Computed values

Au2SnSb [R-3m], biaxial ε∥ = +1.5%, (11-20) plane; DFT (r2SCAN) (remark: without LO-TO splitting); top zone-centre optical mode 118 cm-1